Relaxed structures from a DFT study of interstitial O near the interface of amorphous HfO2 on amorphous In2O3

They can include metastable forms and reference structures, such as a clean host or a free molecule. Learned potentials proposed many of the starting structures, and made any amorphous part.

A periodic cell (Hf40In52O159, charge -2), relaxed in r2SCAN:
251
Lattice="11 0 0 0 11 0 0 0 26.2338" pbc="T T T"
O 7.724 3.738 0.05
Hf 7.689 8.128 0.208
O 9.518 7.184 0.274
O 5.759 9.4 0.344
Hf 5.768 5.364 0.37
In 1.857 5.669 0.425
O 10.963 4.606 0.463
O 4.02 6.312 0.501
In 9.788 0.245 0.621
O 1.02 0.87 0.562
O 7.682 0.916 0.753
O 2.707 3.665 1.011
O 2.704 9.7 1.046
In 4.1 8.213 1.269
In 5.696 0.292 1.431
In 0.738 2.923 1.422
O 3.754 1.251 1.629
O 6.716 6.987 1.629
O 8.646 9.388 1.638
In 10.763 8.291 1.83
O 9.878 1.99 1.905
O 1.615 7.225 1.977
In 7.888 2.838 2.078
O 5.61 4.53 2.177
In 2.079 0.146 2.42
O 6.079 1.963 2.681
In 4.175 3.041 2.722
O 1.022 4.757 2.932
O 0.217 10.127 3.061
O 8.239 4.634 3.195
O 1.352 1.947 3.297
O 4.296 7.487 3.294
In 7.539 9.175 3.331
O 5.668 10.164 3.301
In 6.479 5.936 3.478
In 10.16 5.324 3.625
In 2.387 6.4 3.729
O 10.046 7.442 3.688
In 10.287 1.409 3.926
O 8.252 1.926 4.105
O 3.5 4.511 4.191
O 7.171 7.582 4.506
O 2.711 10.535 4.475
In 6.355 0.913 4.592
O 4.332 2.003 4.668
In 1.568 3.597 4.683
O 10.422 3.4 4.769
In 4.286 9.022 4.782
In 0.84 9.56 5.029
O 7.952 10.378 4.965
O 2.291 7.999 5.217
In 8.29 3.601 5.442
O 6.407 5.027 5.435
O 1.258 5.58 5.573
In 8.979 7.527 5.628
O 10.753 0.438 5.691
O 9.255 5.501 5.696
In 4.803 3.711 5.83
In 3.22 0.845 6.124
O 6.693 2.412 6.195
O 5.142 10.702 6.152
O 1.847 2.525 6.438
O 10.423 8.85 6.465
O 4.67 7.92 6.591
In 9.046 10.516 6.683
In 10.761 4.92 7.046
In 2.635 6.694 6.954
O 4.2 5.2 7.246
In 6.049 6.34 7.156
O 7.642 7.892 7.199
O 9.652 3.07 7.417
In 0.352 1.562 7.541
O 4.23 2.319 7.47
O 1.921 10.848 7.577
In 6.039 1.35 7.84
In 5.782 9.328 7.837
O 1.601 4.979 8.119
O 7.454 10.765 8.067
O 10.176 0.061 8.413
O 10.122 6.439 8.362
O 1.729 7.648 8.547
In 2.986 3.569 8.565
O 7.316 5.155 8.575
In 0.409 9.221 8.592
O 4.756 10.926 8.968
In 8.306 7.15 9.112
O 5.977 7.649 9.09
In 8.738 3.456 9.335
O 1.546 2.099 9.356
In 2.715 0.282 9.569
O 6.671 2.388 9.551
In 0.765 6.002 9.731
O 9.597 8.855 9.736
O 10.534 4.257 9.934
In 8.672 10.787 10.045
O 4.102 4.136 10.178
In 6.088 4.481 10.166
O 1.42 9.913 10.41
O 9.345 1.765 10.634
In 5.633 0.864 10.81
O 6.727 10.063 10.818
In 0.396 2.791 11.115
In 5.73 7.992 11.139
O 7.929 7.287 11.205
O 3.62 7.404 11.186
O 3.657 1.086 11.281
O 7.89 4.271 11.26
O 0.476 7.134 11.437
O 1.71 4.731 11.473
O 5.769 5.879 11.72
In 9.709 8.252 11.85
In 3.69 5.385 11.934
In 2.033 8.542 11.854
O 9.009 10.247 12.182
In 8.352 2.626 12.437
O 6.726 1.314 12.485
O 1.078 1.645 12.786
O 10.266 3.659 12.836
In 7.658 5.822 12.829
In 0.266 5.46 12.919
In 3.108 2.194 12.99
O 4.52 3.649 13.092
O 5.873 8.752 13.113
In 7.115 10.383 13.213
O 9.524 6.751 13.376
O 0.265 8.982 13.372
O 3.151 8.898 13.562
In 10.225 10.764 13.786
O 9.323 1.633 14.048
O 7.328 3.756 14.141
O 3.921 6.017 14.05
O 1.597 4.004 14.229
O 3.691 0.91 14.492
O 6.427 6.269 14.525
Hf 0.21 2.638 14.635
Hf 4.706 7.961 14.64
O 0.827 6.429 14.686
In 2.246 10.312 14.725
Hf 5.401 4.367 14.791
O 8.991 9.359 14.897
O 6.992 0.401 15.124
O 0.587 0.479 15.185
Hf 10.495 7.861 15.189
Hf 2.475 5.533 15.5
Hf 8.052 2.366 15.644
O 9.801 3.718 15.687
O 6.252 8.521 15.831
O 3.633 3.874 15.888
O 9.03 6.468 15.941
O 1.181 8.732 15.944
O 3.944 9.782 15.971
Hf 4.968 0.695 16.1
O 5.977 2.655 16.167
O 3.504 7.184 16.232
Hf 7.146 6.918 16.509
O 9.176 0.971 16.594
O 0.983 2.405 16.569
O 5.757 5.348 16.708
Hf 8.123 10.192 16.658
Hf 9.502 4.95 17.321
O 1.822 5.075 17.347
Hf 2.685 8.735 17.316
O 10.175 9.802 17.312
O 6.161 10.686 17.389
Hf 0.146 0.666 17.492
O 3.646 1.212 17.489
O 8.098 3.345 17.476
Hf 2.6 3.107 17.614
O 8.14 8.351 17.629
O 10.702 6.74 17.929
Hf 6.301 4.029 18.036
O 1.69 10.388 18.029
O 7.707 5.695 18.282
O 4.463 3.354 18.553
O 10.65 4.295 18.775
O 2.181 7.599 18.847
Hf 9.943 8.443 18.835
O 1.51 1.671 18.938
O 8.112 10.529 18.872
O 3.931 9.388 19.033
O 10.098 1.468 19.095
Hf 1.244 5.813 19.232
O 5.886 7.782 19.153
Hf 6.213 9.812 19.179
Hf 3.017 0.323 19.414
O 2.08 3.853 19.599
O 3.479 5.771 19.739
O 5.086 0.364 19.798
Hf 0.217 2.909 20.13
O 6.129 4.527 20.102
O 8.805 7.415 20.076
Hf 3.887 7.608 20.221
Hf 7.043 6.485 20.263
O 10.392 9.912 20.262
Hf 8.883 0.565 20.417
Hf 4.04 3.875 20.466
O 0.279 7.449 20.478
O 7.228 1.851 20.724
O 3.516 1.835 20.96
O 0.259 4.916 21.176
O 8.442 5.152 21.235
O 6.948 10.196 21.157
O 1.941 10.715 21.151
O 9.565 2.497 21.38
O 5.372 6.91 21.449
Hf 5.59 0.952 21.622
Hf 0.768 9.102 21.622
Hf 9.837 6.545 21.8
O 2.683 8.027 21.813
Hf 7.457 3.56 21.862
O 1.032 2.472 22.045
O 3.1 4.68 22.075
O 5.359 2.95 22.2
O 7.736 7.541 22.171
O 9.226 0.128 22.404
O 9.956 8.532 22.625
O 4.244 10.923 22.724
Hf 2.454 1.087 22.781
Hf 7.986 9.545 22.884
Hf 1.244 4.452 22.987
O 6.393 4.907 23.138
O 0.679 6.524 23.082
Hf 10.203 1.784 23.281
Hf 6.255 6.904 23.374
O 6.742 0.411 23.606
O 8.173 2.901 23.602
Hf 4.389 4.378 23.631
O 6.128 8.912 23.736
O 1.129 9.06 23.72
O 0.775 0.583 23.815
O 2.999 2.785 23.866
O 9.345 6.24 23.94
O 4.377 6.446 23.864
Hf 2.522 7.328 23.85
O 10.746 3.621 24.064
O 2.387 5.228 24.539
Hf 10.431 7.883 24.644
Hf 4.961 10.342 24.552
O 8.573 9.031 24.808
O 3.102 0.433 24.859
O 3.465 8.904 24.863
O 9.306 1.173 25.045
Hf 7.371 1.785 25.105
In 9.392 4.708 25.341
O 6.832 6.601 25.355
O 5.007 3.849 25.501
O 1.256 7.408 25.544
Hf 1.717 10.101 25.46
O 5.431 1.109 25.662
In 3.515 2.227 25.899
O 10.854 9.52 26.227

A periodic cell (Hf40In52O159), relaxed in r2SCAN:
251
Lattice="11 0 0 0 11 0 0 0 26.2338" pbc="T T T"
O 10.912 9.505 0.002
Hf 7.727 8.174 0.206
O 5.872 9.501 0.245
Hf 5.545 5.516 0.298
O 9.547 7.169 0.261
O 10.999 4.6 0.409
O 3.877 6.502 0.542
In 9.863 0.244 0.635
O 1.09 0.845 0.567
In 1.807 5.729 0.588
O 7.751 0.882 0.757
O 2.725 3.705 0.988
O 2.826 9.691 1.116
In 5.738 0.371 1.385
In 0.775 2.931 1.415
In 4.365 8.325 1.453
O 3.789 1.296 1.589
O 6.489 7.266 1.672
O 8.684 9.347 1.673
O 9.922 2.003 1.886
In 10.716 8.337 1.905
In 7.941 2.874 2.038
O 5.57 4.643 2.079
O 1.497 7.264 2.096
In 2.136 0.161 2.448
O 6.103 2.045 2.64
In 4.192 3.092 2.69
O 1.014 4.764 2.9
O 8.251 4.733 3.028
O 0.201 10.2 3.061
O 5.614 10.162 3.197
O 1.38 1.961 3.289
In 7.469 9.156 3.32
In 6.487 5.943 3.446
O 4.249 7.497 3.419
In 10.15 5.342 3.619
In 2.354 6.443 3.796
O 10.021 7.463 3.751
In 10.295 1.425 3.907
O 8.252 1.985 4.081
O 3.499 4.511 4.177
O 7.147 7.568 4.516
O 2.671 10.551 4.496
In 6.335 0.941 4.555
O 4.341 1.988 4.64
In 1.571 3.606 4.666
O 10.426 3.418 4.755
In 4.22 9.037 4.87
O 7.878 10.416 4.927
In 0.78 9.581 5.033
O 2.226 8.042 5.295
O 6.408 4.992 5.405
In 8.291 3.571 5.5
O 1.264 5.583 5.571
O 10.702 0.46 5.687
O 9.222 5.481 5.675
In 8.944 7.511 5.659
In 4.794 3.697 5.814
In 3.192 0.859 6.126
O 6.687 2.366 6.213
O 5.088 10.667 6.158
O 1.823 2.544 6.441
O 10.353 8.885 6.47
O 4.604 7.89 6.652
In 8.977 10.543 6.652
In 10.746 4.927 7.022
In 2.613 6.715 7.001
In 6.011 6.312 7.143
O 4.168 5.172 7.236
O 7.567 7.87 7.197
O 9.622 3.083 7.411
In 0.316 1.567 7.528
O 4.203 2.313 7.461
O 1.871 10.872 7.593
In 5.992 1.334 7.864
In 5.719 9.296 7.888
O 1.56 5.007 8.136
O 7.394 10.737 8.074
O 10.075 6.459 8.301
O 10.109 0.081 8.391
In 2.953 3.584 8.535
O 7.269 5.118 8.581
O 1.687 7.682 8.584
In 0.35 9.246 8.575
O 4.695 10.916 9
In 8.255 7.138 9.093
O 5.927 7.604 9.121
In 8.678 3.459 9.321
O 1.494 2.136 9.357
In 2.646 0.306 9.585
O 6.614 2.35 9.592
In 0.691 6.049 9.716
O 9.546 8.834 9.699
O 10.434 4.336 9.948
In 8.611 10.775 9.991
O 4.025 4.15 10.186
In 6.016 4.457 10.164
O 1.326 9.958 10.442
O 9.318 1.775 10.619
O 6.668 9.968 10.842
In 5.574 0.777 10.85
In 0.338 2.869 11.075
O 7.899 7.27 11.188
In 5.666 7.963 11.178
O 3.593 1.076 11.319
O 7.822 4.236 11.27
O 3.553 7.402 11.254
O 0.441 7.142 11.449
O 1.643 4.718 11.518
O 5.715 5.851 11.741
In 9.665 8.243 11.821
In 1.982 8.58 11.864
In 3.63 5.389 11.959
O 9.021 10.263 12.063
In 8.269 2.566 12.407
O 6.713 1.176 12.491
O 0.952 1.589 12.733
In 7.661 5.812 12.743
O 10.212 3.659 12.854
In 0.203 5.49 12.945
In 3.035 2.178 13.005
O 4.399 3.676 13.129
O 5.799 8.663 13.195
In 7.174 10.236 13.213
O 0.194 9.042 13.314
In 10.489 10.995 13.3
O 9.48 6.766 13.403
O 3.086 9.043 13.568
O 9.254 1.559 14.001
O 7.192 3.529 14.13
O 1.548 3.957 14.241
O 3.958 6.073 14.163
O 3.626 0.971 14.573
Hf 0.108 2.646 14.611
O 6.695 6.047 14.569
O 0.773 6.481 14.701
Hf 4.498 8.081 14.727
O 8.716 9.27 14.689
Hf 5.365 4.344 14.789
In 2.217 10.395 14.855
O 6.884 0.359 15.115
O 0.483 0.531 15.128
Hf 10.443 8.046 15.131
Hf 2.377 5.524 15.525
Hf 7.897 2.219 15.574
O 9.659 3.642 15.628
O 1.192 8.816 15.796
O 6.142 8.437 15.862
O 3.562 3.895 15.968
O 3.842 9.738 16.098
Hf 4.887 0.625 16.176
O 5.856 2.619 16.194
O 9.229 6.554 16.262
O 3.31 7.178 16.342
Hf 7.14 6.856 16.425
Hf 8.062 10.104 16.466
O 9.109 0.874 16.581
O 0.874 2.417 16.614
O 5.675 5.38 16.68
O 10.049 9.471 16.905
Hf 9.355 4.741 17.252
O 1.569 5.041 17.315
Hf 0.06 0.726 17.395
O 7.974 3.26 17.429
O 6.241 10.756 17.446
Hf 2.288 8.506 17.467
O 3.581 1.146 17.557
Hf 2.541 3.148 17.643
O 7.84 8.403 17.76
Hf 6.18 4.002 17.981
O 1.497 10.399 17.956
O 7.617 5.644 18.22
O 0.59 7.527 18.162
O 4.416 3.264 18.573
O 10.495 4.412 18.811
Hf 9.861 8.658 18.786
O 8.466 10.427 18.823
O 1.534 1.728 18.99
O 10.113 1.529 19.056
Hf 6.561 9.76 19.128
O 2.899 6.558 19.203
O 3.266 9.089 19.247
Hf 0.963 5.806 19.342
Hf 2.941 0.196 19.387
O 4.125 5.788 19.454
O 5.9 7.931 19.476
O 2.116 4.031 19.607
O 9.136 7.121 19.864
O 4.999 10.878 19.858
O 6.171 4.453 20.069
Hf 0.253 2.913 20.156
Hf 7.187 6.404 20.191
O 10.47 9.858 20.272
Hf 8.947 0.609 20.453
Hf 4.115 3.726 20.51
Hf 4.101 7.598 20.509
O 7.23 1.812 20.618
O 0.558 7.378 20.714
O 3.626 1.734 20.851
O 7.18 10.27 21.074
O 0.241 4.899 21.196
O 1.93 10.745 21.212
O 9.601 2.485 21.347
O 8.415 5.16 21.331
Hf 5.619 0.826 21.537
O 5.567 6.643 21.567
Hf 0.877 9.086 21.727
Hf 7.465 3.495 21.848
Hf 9.901 6.551 21.873
O 1.102 2.482 22.004
O 3.202 4.781 21.976
O 7.865 7.63 21.965
O 2.856 7.993 22.039
O 5.383 2.89 22.137
O 9.348 0.129 22.39
O 10.054 8.54 22.668
O 4.288 10.906 22.718
Hf 2.504 1.067 22.81
Hf 8.067 9.572 22.888
Hf 1.328 4.46 23.031
Hf 10.26 1.787 23.3
O 6.5 4.757 23.257
O 0.607 6.435 23.267
Hf 6.607 6.778 23.393
O 6.809 0.318 23.537
O 8.235 2.754 23.512
Hf 4.463 4.418 23.613
O 6.215 8.808 23.664
O 0.842 0.599 23.824
O 3.01 2.837 23.807
O 1.223 9.029 23.804
O 9.139 6.305 23.897
O 10.764 3.665 24.016
O 4.649 6.429 24.034
Hf 2.695 7.316 24.025
O 2.53 5.245 24.502
Hf 5.078 10.307 24.532
Hf 10.509 7.886 24.697
O 8.618 9.038 24.809
O 3.176 0.433 24.855
O 3.576 8.918 24.917
O 9.393 1.122 25.033
Hf 7.464 1.771 25.113
In 9.408 4.772 25.334
O 4.977 3.893 25.513
O 6.933 6.555 25.465
O 5.509 1.148 25.583
O 1.325 7.4 25.609
Hf 1.826 10.088 25.555
In 3.551 2.252 25.87
O 7.867 3.591 26.182

A periodic cell (Hf40In52O159), relaxed in r2SCAN:
251
Lattice="11 0 0 0 11 0 0 0 26.2338" pbc="T T T"
O 10.912 9.505 0.002
Hf 7.726 8.175 0.206
O 5.873 9.502 0.244
Hf 5.541 5.519 0.295
O 9.547 7.17 0.262
O 10.997 4.601 0.41
O 3.873 6.506 0.543
In 9.863 0.244 0.635
O 1.09 0.846 0.566
In 1.805 5.731 0.593
O 7.751 0.882 0.757
O 2.724 3.706 0.987
O 2.826 9.692 1.115
In 5.738 0.372 1.384
In 0.774 2.931 1.413
In 4.365 8.327 1.455
O 3.789 1.298 1.588
O 6.487 7.269 1.672
O 8.683 9.348 1.674
O 9.922 2.003 1.885
In 10.715 8.339 1.905
In 7.941 2.875 2.037
O 5.568 4.645 2.077
O 1.497 7.268 2.099
In 2.136 0.162 2.448
O 6.103 2.047 2.639
In 4.192 3.093 2.689
O 1.015 4.766 2.899
O 8.249 4.733 3.027
O 0.2 10.203 3.061
O 5.612 10.162 3.195
O 1.38 1.962 3.288
In 7.467 9.156 3.319
In 6.486 5.943 3.445
O 4.248 7.497 3.421
In 10.149 5.342 3.618
In 2.353 6.445 3.798
O 10.02 7.464 3.751
In 10.295 1.425 3.906
O 8.252 1.985 4.08
O 3.499 4.511 4.177
O 7.147 7.568 4.515
O 2.67 10.551 4.495
In 6.334 0.941 4.554
O 4.341 1.988 4.639
In 1.571 3.607 4.665
O 10.425 3.419 4.753
In 4.218 9.037 4.872
O 7.876 10.416 4.926
In 0.779 9.582 5.033
O 2.224 8.043 5.296
O 6.408 4.991 5.404
In 8.291 3.571 5.499
O 1.264 5.583 5.571
O 10.701 0.46 5.687
O 9.222 5.481 5.675
In 8.943 7.511 5.658
In 4.793 3.697 5.813
In 3.192 0.859 6.125
O 6.686 2.366 6.213
O 5.087 10.666 6.157
O 1.822 2.544 6.44
O 10.352 8.885 6.47
O 4.603 7.889 6.652
In 8.976 10.543 6.651
In 10.746 4.927 7.022
In 2.613 6.715 7.001
In 6.01 6.312 7.143
O 4.168 5.171 7.236
O 7.566 7.869 7.197
O 9.622 3.083 7.411
In 0.315 1.567 7.528
O 4.203 2.313 7.461
O 1.87 10.872 7.592
In 5.991 1.334 7.863
In 5.719 9.295 7.888
O 1.56 5.006 8.136
O 7.393 10.736 8.073
O 10.075 6.46 8.301
O 10.108 0.081 8.39
In 2.953 3.584 8.535
O 7.269 5.117 8.581
O 1.687 7.682 8.584
In 0.349 9.245 8.575
O 4.695 10.916 9
In 8.254 7.138 9.093
O 5.927 7.603 9.121
In 8.678 3.458 9.32
O 1.494 2.135 9.357
In 2.645 0.306 9.584
O 6.613 2.349 9.592
In 0.691 6.049 9.716
O 9.546 8.834 9.699
O 10.434 4.336 9.948
In 8.61 10.774 9.991
O 4.025 4.149 10.186
In 6.016 4.456 10.164
O 1.326 9.958 10.442
O 9.318 1.774 10.619
In 5.574 0.776 10.85
O 6.668 9.967 10.841
In 0.338 2.869 11.074
O 7.9 7.269 11.188
In 5.666 7.963 11.178
O 3.593 1.075 11.318
O 7.822 4.235 11.27
O 3.553 7.401 11.254
O 0.441 7.141 11.45
O 1.643 4.718 11.519
O 5.715 5.85 11.741
In 9.665 8.243 11.821
In 1.982 8.579 11.864
In 3.63 5.388 11.959
O 9.021 10.263 12.063
In 8.269 2.565 12.407
O 6.714 1.175 12.49
O 0.952 1.588 12.733
In 7.661 5.811 12.742
O 10.212 3.659 12.854
In 0.203 5.49 12.945
In 3.035 2.176 13.005
O 4.399 3.676 13.129
O 5.8 8.662 13.195
In 7.174 10.235 13.213
O 0.194 9.042 13.314
In 10.49 10.995 13.299
O 9.48 6.765 13.403
O 3.087 9.043 13.567
O 9.254 1.558 14.001
O 7.192 3.527 14.13
O 1.548 3.956 14.242
O 3.958 6.072 14.164
O 3.626 0.971 14.573
Hf 0.109 2.646 14.61
O 6.697 6.045 14.57
O 0.774 6.481 14.701
Hf 4.498 8.081 14.727
O 8.715 9.269 14.689
Hf 5.366 4.343 14.789
In 2.217 10.394 14.855
O 6.885 0.358 15.115
O 0.483 0.53 15.128
Hf 10.443 8.045 15.13
Hf 2.378 5.524 15.525
Hf 7.898 2.218 15.574
O 9.659 3.641 15.628
O 1.193 8.815 15.796
O 6.142 8.435 15.862
O 3.562 3.895 15.969
O 3.842 9.737 16.098
Hf 4.887 0.624 16.175
O 5.856 2.618 16.195
O 9.23 6.553 16.263
O 3.31 7.177 16.342
Hf 7.14 6.855 16.425
Hf 8.063 10.103 16.466
O 9.11 0.872 16.581
O 0.875 2.416 16.614
O 5.675 5.379 16.68
O 10.049 9.47 16.905
Hf 9.356 4.74 17.252
O 1.57 5.041 17.315
Hf 0.06 0.725 17.395
O 7.975 3.26 17.429
O 6.242 10.754 17.446
Hf 2.288 8.506 17.468
O 3.582 1.145 17.558
Hf 2.542 3.147 17.643
O 7.84 8.402 17.761
Hf 6.18 4.002 17.981
O 1.498 10.398 17.956
O 7.618 5.643 18.22
O 0.59 7.527 18.163
O 4.417 3.263 18.573
O 10.496 4.411 18.811
Hf 9.861 8.657 18.786
O 8.466 10.426 18.823
O 1.535 1.727 18.989
O 10.114 1.528 19.056
Hf 6.561 9.759 19.128
O 2.9 6.557 19.204
O 3.266 9.088 19.248
Hf 0.964 5.805 19.342
Hf 2.941 0.195 19.387
O 4.126 5.787 19.456
O 5.9 7.929 19.477
O 2.117 4.029 19.607
O 9.137 7.12 19.864
O 5 10.877 19.858
O 6.171 4.452 20.07
Hf 0.253 2.912 20.155
Hf 7.187 6.403 20.192
O 10.47 9.857 20.272
Hf 8.947 0.608 20.453
Hf 4.115 3.725 20.51
Hf 4.101 7.597 20.511
O 7.23 1.811 20.618
O 0.56 7.376 20.715
O 3.626 1.734 20.851
O 7.181 10.269 21.073
O 0.242 4.898 21.196
O 1.93 10.744 21.212
O 9.602 2.485 21.347
O 8.416 5.159 21.331
Hf 5.619 0.825 21.537
O 5.568 6.642 21.569
Hf 0.877 9.085 21.727
Hf 7.465 3.494 21.848
Hf 9.901 6.551 21.873
O 1.102 2.481 22.004
O 3.202 4.78 21.976
O 7.866 7.63 21.964
O 2.856 7.991 22.041
O 5.384 2.889 22.136
O 9.349 0.128 22.389
O 10.055 8.54 22.668
O 4.288 10.905 22.717
Hf 2.505 1.067 22.81
Hf 8.068 9.571 22.887
Hf 1.329 4.46 23.031
Hf 10.261 1.785 23.3
O 6.501 4.755 23.258
O 0.605 6.433 23.268
Hf 6.61 6.776 23.394
O 6.809 0.317 23.536
O 8.236 2.753 23.511
Hf 4.463 4.417 23.612
O 6.215 8.807 23.664
O 0.843 0.598 23.824
O 3.01 2.836 23.806
O 1.223 9.028 23.805
O 9.136 6.305 23.897
O 10.765 3.664 24.017
O 4.651 6.428 24.039
Hf 2.696 7.316 24.027
O 2.531 5.245 24.501
Hf 5.079 10.306 24.532
Hf 10.508 7.886 24.698
O 8.618 9.037 24.808
O 3.177 0.433 24.854
O 3.576 8.918 24.917
O 9.393 1.12 25.032
Hf 7.465 1.77 25.112
In 9.408 4.77 25.333
O 4.976 3.894 25.513
O 6.934 6.555 25.467
O 5.509 1.148 25.582
O 1.324 7.398 25.61
Hf 1.825 10.089 25.554
In 3.551 2.253 25.87
O 7.869 3.589 26.181

A periodic cell (Hf40In52O159), relaxed in r2SCAN:
251
Lattice="11 0 0 0 11 0 0 0 26.2338" pbc="T T T"
O 10.884 9.495 0.015
Hf 7.725 8.149 0.215
Hf 5.569 5.487 0.314
O 9.536 7.156 0.275
O 5.854 9.479 0.263
O 10.998 4.582 0.411
O 3.889 6.46 0.546
In 9.846 0.24 0.647
O 1.068 0.828 0.592
In 1.811 5.707 0.567
O 7.733 0.878 0.768
O 2.723 3.684 1.003
O 2.805 9.666 1.142
In 5.728 0.348 1.402
In 0.766 2.919 1.426
In 4.346 8.295 1.434
O 3.781 1.274 1.608
O 6.49 7.21 1.649
O 8.668 9.342 1.674
O 9.905 1.999 1.901
In 10.718 8.321 1.902
In 7.924 2.87 2.049
O 5.582 4.61 2.093
O 1.498 7.237 2.084
In 2.124 0.151 2.462
O 6.097 2.022 2.655
In 4.19 3.075 2.7
O 1.005 4.741 2.899
O 8.249 4.729 3.029
O 0.196 10.179 3.063
O 5.612 10.155 3.225
O 1.366 1.949 3.301
In 7.478 9.171 3.333
In 6.482 5.94 3.449
O 4.261 7.484 3.41
In 10.148 5.335 3.613
In 2.36 6.433 3.783
O 10.029 7.457 3.751
In 10.284 1.434 3.923
O 8.244 1.995 4.098
O 3.501 4.508 4.174
O 7.152 7.57 4.505
O 2.671 10.549 4.505
In 6.33 0.941 4.576
O 4.336 1.989 4.652
In 1.577 3.599 4.662
O 10.428 3.422 4.785
In 4.227 9.037 4.857
O 7.885 10.426 4.935
In 0.781 9.573 5.028
O 2.233 8.038 5.276
O 6.403 4.995 5.406
In 8.276 3.58 5.508
O 1.267 5.586 5.551
O 10.704 0.455 5.689
O 9.21 5.484 5.662
In 8.949 7.513 5.652
In 4.79 3.698 5.82
In 3.192 0.855 6.136
O 6.678 2.373 6.229
O 5.087 10.671 6.167
O 1.827 2.54 6.436
O 10.359 8.884 6.471
O 4.606 7.899 6.646
In 8.979 10.541 6.661
In 10.75 4.913 6.98
In 2.616 6.717 6.98
In 6.009 6.323 7.139
O 4.167 5.182 7.228
O 7.57 7.879 7.183
O 9.623 3.086 7.419
In 0.317 1.573 7.521
O 4.2 2.317 7.472
O 1.871 10.874 7.604
In 5.991 1.347 7.888
In 5.713 9.31 7.89
O 1.557 4.996 8.106
O 7.391 10.745 8.073
O 10.065 6.433 8.275
O 10.107 0.096 8.392
In 2.958 3.595 8.542
O 7.278 5.122 8.569
O 1.684 7.682 8.559
In 0.377 9.275 8.554
O 4.691 10.928 9.018
In 8.259 7.14 9.069
O 5.942 7.615 9.115
O 1.495 2.145 9.345
In 8.699 3.472 9.323
In 2.654 0.333 9.602
O 6.621 2.351 9.615
In 0.687 6.047 9.667
O 9.555 8.848 9.665
O 10.45 4.342 9.984
In 8.6 10.785 9.992
O 4.051 4.193 10.161
In 6.04 4.464 10.161
O 1.334 9.966 10.422
O 9.325 1.773 10.618
O 6.668 9.988 10.825
In 5.561 0.792 10.884
In 0.349 2.839 11.069
O 7.933 7.27 11.171
In 5.699 7.992 11.175
O 3.584 1.148 11.334
O 7.844 4.237 11.264
O 3.588 7.422 11.254
O 0.469 7.115 11.409
O 1.703 4.675 11.503
O 5.753 5.881 11.727
In 9.697 8.255 11.75
In 1.993 8.583 11.834
In 3.671 5.411 11.941
O 9.005 10.261 12.081
In 8.282 2.563 12.404
O 6.72 1.179 12.514
O 0.951 1.569 12.722
In 7.688 5.81 12.725
O 10.23 3.658 12.85
In 0.25 5.457 12.871
In 3.021 2.287 13.028
O 4.476 3.717 13.1
O 5.842 8.69 13.202
O 0.18 9.022 13.211
In 7.199 10.265 13.264
In 10.499 10.986 13.306
O 9.524 6.772 13.365
O 3.084 9.099 13.518
O 9.271 1.568 14.004
O 7.228 3.549 14.106
O 1.621 3.903 14.197
O 4.019 6.088 14.168
O 3.631 1.094 14.605
Hf 0.128 2.647 14.611
O 6.785 6.051 14.574
O 0.823 6.419 14.634
Hf 4.505 8.138 14.716
Hf 5.413 4.372 14.781
O 8.787 9.279 14.794
In 2.251 10.476 14.805
Hf 10.428 7.934 14.985
O 0.494 0.549 15.115
O 6.928 0.391 15.16
Hf 2.445 5.515 15.492
Hf 7.946 2.284 15.58
O 9.705 3.693 15.622
O 1.099 8.846 15.662
O 3.608 3.89 15.923
O 6.111 8.406 15.898
O 3.92 9.831 15.943
Hf 4.937 0.662 16.167
O 5.923 2.677 16.215
O 9.3 6.572 16.24
O 3.233 7.26 16.246
Hf 7.184 6.884 16.423
O 9.144 0.968 16.596
O 0.906 2.452 16.594
Hf 8.148 10.189 16.55
O 5.711 5.427 16.691
O 10.169 9.733 17.127
Hf 9.432 4.776 17.28
Hf 2.112 8.529 17.332
Hf 0.087 0.727 17.413
O 8.051 3.297 17.443
O 1.742 5.102 17.356
O 6.247 10.748 17.472
O 3.732 1.244 17.645
Hf 2.573 3.16 17.625
O 7.948 8.425 17.715
O 1.703 10.495 17.749
Hf 6.25 4.047 17.974
O 0.582 7.488 18.149
O 7.685 5.662 18.227
O 4.399 3.547 18.538
O 3.817 8.802 18.587
O 10.619 4.454 18.8
Hf 9.887 8.655 18.836
O 8.395 10.436 18.874
O 1.507 1.683 18.961
O 10.104 1.533 19.07
Hf 6.519 9.698 19.128
Hf 2.938 0.25 19.365
Hf 1.216 5.832 19.402
O 5.99 7.807 19.433
O 2.129 3.901 19.633
O 3.166 6.259 19.631
O 2.739 9.098 19.578
O 9.106 7.155 19.928
O 4.915 10.669 19.98
Hf 0.243 2.93 20.147
O 6.188 4.456 20.076
Hf 7.213 6.366 20.233
O 10.503 9.892 20.264
Hf 8.931 0.612 20.457
Hf 4.11 3.707 20.517
Hf 4.112 7.657 20.505
O 7.198 1.79 20.616
O 3.701 1.741 20.748
O 0.561 7.4 20.692
O 7.154 10.232 21.088
O 0.306 4.906 21.201
O 1.904 10.806 21.242
O 8.471 5.114 21.349
O 9.581 2.493 21.356
O 5.493 6.608 21.535
Hf 5.625 0.773 21.571
Hf 0.9 9.092 21.741
Hf 7.463 3.477 21.85
Hf 9.936 6.528 21.862
O 1.093 2.47 22.013
O 3.202 4.705 22.004
O 7.824 7.587 22.009
O 2.862 8.038 22.076
O 5.376 2.863 22.165
O 9.323 0.119 22.395
O 10.049 8.527 22.648
O 4.247 10.944 22.757
Hf 2.45 1.058 22.86
Hf 8.052 9.546 22.886
Hf 1.332 4.438 23.046
O 6.492 4.763 23.233
O 0.664 6.449 23.244
Hf 10.228 1.783 23.307
Hf 6.526 6.782 23.397
O 6.779 0.314 23.528
O 8.214 2.746 23.526
Hf 4.462 4.379 23.624
O 6.172 8.814 23.655
O 2.995 2.816 23.841
O 1.201 9.04 23.817
O 0.806 0.604 23.868
O 9.219 6.291 23.913
O 10.75 3.656 24.017
O 4.606 6.407 24.022
Hf 2.671 7.302 24.018
O 2.516 5.224 24.53
Hf 5.042 10.297 24.549
Hf 10.497 7.876 24.69
O 8.596 9.012 24.804
O 3.142 0.412 24.899
O 3.558 8.898 24.941
O 9.362 1.112 25.043
Hf 7.439 1.766 25.125
In 9.404 4.759 25.343
O 6.925 6.542 25.44
O 4.99 3.865 25.522
O 5.491 1.123 25.598
O 1.307 7.4 25.617
Hf 1.804 10.058 25.588
In 3.544 2.234 25.892
O 7.849 3.593 26.192
